First-principles data

Zr₄AuIn₃ in P4/mmm, (110) surface, thickness t = 11.0 Å by r2SCAN+D3(BJ) -> surface energy per unit area 1.7 J m⁻²
LaAgSeTe in P2₁/c by GGA-PBEsol -> incompressibility 58 GPa